crystal, symmetry, method, frequency of the highest optical mode at Γ in the computed cell [1/cm]
beta-zinc pyrophosphate, C2/m, SevenNet-l3i5 (machine-learned potential), 1067
BaCa₂Se₂S, Imm2, GGA-PBEsol, 233.0
Mg₄SSe₃, Amm2, GGA-PBEsol, 322.5
RbMgH₂Cl, P4/mmm, r²SCAN, 981.3